DFT results

HfZrO4 (P21), Zn on Zr's site, an ordered alloy / DD-RSH-CAM / nearest-neighbour distance dNN of Zn (neighbour: O), charge 0: 1.95 angstrom / Zn dopant offset from the lattice site at q = 0: 0.33 angstrom / nearest-neighbour distance dNN of Zn (neighbour: O), charge -2: 2.01 angstrom / Zn dopant offset from the lattice site at q = -2: 0.20 angstrom